Compound, Space group, System, Theory, Remark, Result
GeC, P-6m2, -, MS2, doubtful: it includes the strain energy of another functional's geometry, E_form 1.59 eV per atom
Ga2AlPAs2, Imm2, -, PBEsol, -, volume per atom 21.9 Å^3/atom
WTl₃O₃F₃, R3, at 4 GPa, HSE06, -, volume per atom 17.4 Å^3/atom
Sc4SbTe3, Cmmm, -, r2SCAN, doubtful: it includes the strain energy of another functional's geometry, configurational energy (I4/mmm ordering taken as zero) -1.248 meV/atom
PdCuPTe2, Cmc21, -, mBEEF, -, DOS within ~0.2 eV of EF 0.315 states/eV per atom
parawollastonite-type CdSiO₃, -, -, HSEsol, -, conduction-band effective mass 0.38 mₑ
IrSeF, P3m1, -, LDA, doubtful: it relaxed to a cell whose proportions differ from the given one's by over 8%, C44 28.22 GPa; Poisson's ratio (Voigt–Reuss–Hill average) 0.301
ordered Nb₃Al₀.₅Ga₀.₅, Amm2, -, SevenNet-0 (machine-learned potential), -, lowest optical-branch frequency at the BZ center (negative for an imaginary mode) 57.90 cm^-1